Computed values

Q: What does LDA give for a neutral silicon vacancy (site 3 of 5) in ordered Sn0.125Si0.875 in Cmm2, no. 35 (Sn-rich limit, 24-atom supercell) (remark: doubtful: it includes the strain energy of another functional's geometry)?
A: The formation energy is 3.55 eV.

Task: estimate the PBE+D3(BJ) result for neutral lithium in an interstitial position in body-centered tetragonal zinc monoxide (in-plane strain: +3% biaxial, plane: (001), cell size: 32 atoms, μ_O at the O-rich limit) (remark: doubtful: it includes the strain energy of another functional's geometry).
Answer: formation energy -1.10 eV

Q: What does r2SCAN+rVV10 give for a (11-20)-oriented surface of ordered HgSe0.5Te0.5 in R3m, no. 160 (d_slab = 11.2 Å)?
A: The electron affinity is 4.69 eV.

Q: What does vdW-DF give for a substitutional silicon impurity at the gallium site in LiPdGaCl6 in P-31c, no. 163 (1-in-4 replacement) (remark: doubtful: it includes the strain energy of another functional's geometry)?
A: The substitution energy is 0.19 eV.